DFT results

| Crystal | Case | Theory | Shortest bond from adsorbate Mo to surface Mo [Å] | Shortest bond from adsorbate N to surface Mo [Å] | Longest Mo-N bond length within the adsorbate [Å] | Longest C-N bond length within the adsorbate [Å] |
|---|---|---|---|---|---|---|
| Mo(N(CH3)2)4 adsorbed on Mo(321) precovered with 10.8 H per nm² | 1.67 nm² cell | rev-vdW-DF2 | 2.63 | 2.14 | 2.14 | 1.48 |